Pd3Te4 (C2/m), v_Pd⁰ defect (7-fold site), 28-atom supercell, Pd-rich conditions by hybrid DFT (HSE06) (remark: doubtful: it includes the strain energy of another functional's geometry) => formation energy 1.40 eV
MoNi2Ti3 (P4/mmm), Ti_Ni⁰ defect, supercell size: 24 atoms, reference: pure elements by MACE-MPA-0 (machine-learned potential) => formation energy 1.22 eV
InN3Sc2 (C2/c), v_Sc⁰ defect (site 2 of 2), supercell size: 36 atoms, reference: pure elements by DFT (r2SCAN) (remark: doubtful: a missing or small moment may come from starting with too little spin, or none) => formation energy 9.91 eV
As2BaFeMn (I-4m2), v_Fe⁰ defect, supercell size: 25 atoms, reference: pure elements by r²SCAN+rVV10 (remark: doubtful: it includes the strain energy of another functional's geometry) => formation energy -0.02 eV